First-principles data

clean Pt(111), surface Pt atom (bonded to 9 Pt, and to C of the adsorbate; 0.2 Å above the adsorbate-free surface's top heavy atom; one of 2 alike) beside the adsorbed product of the step ZnEt* → Zn* + Et* (earlier: ZnEt2 dissociates at its bond to Et), coverage 0.94 per nm² | RPBE ΔSCF on r²SCAN+rVV10 geometries (remark: its lab check passed, but had no case like this; the program warned about the relaxation's electronic state; the product may have lower forms) | Pt 4f7/2 binding energy (referenced to the Fermi level, calibrated to one measured line) 71.44 eV | EB(Pt 4f7/2) − EB(substrate Pt 4f7/2) 0.38 eV